Simulation summary

cubic GaAs, Ga_As, charge -1, spin 1/2, about C3v symmetry, nucleus: As with 4 Ga at 2.45 Å, 7.96 Å from the atom with the most spin, mean of 3 alike by PBEsol on HSE06 geometries (remark: rough, as it's sensitive to the k-mesh) => C_Q(⁷⁵As) -6.59 MHz